Simulation summary

PBEsol on HSE06 geometries gives an oxygen monovacancy in baddeleyite (ZrO2) (charge -1, spin 1/2, on the O site with 4 Zr at a mean 2.21 Å, about C1 symmetry, nucleus: Zr with 7 O at 2.05 to 2.29 Å, 5.81 Å from the atom with the most spin) (remark: hardly checked against measurements for such a metal; the orbital term is left out, and may be large; the isotropic part lacks core polarization) an axial hyperfine parameter b of ⁹¹Zr (defined by A∥ = a + 2b) of 0.84 MHz.